Within r2SCAN, the (10-11) surface of Hf2AlN (R-3m) (ending in half a plane of Al over Hf) is found to have a Δz of surface Al (positive away from the slab center) of -0.47 angstrom.
Within r2SCAN, magnesium nitrate (100) (Pa3̄) (outermost layer a half layer of Mg, subsurface O) is found to have a Δz of surface Mg (positive away from the slab center) of -1.46 angstrom.
BaIr₂P₂ (101) (I4/mmm) (outermost layer P, subsurface Ir) was studied in r2SCAN, where its Δz of surface P (positive away from the slab center) equals 0.12 angstrom.
Within r²SCAN+rVV10, the (001) surface of BaSrSiS4 (P21/m) (ending in Ba over S) is found to have a Δz of surface Ba (positive away from the slab center) of -0.33 angstrom.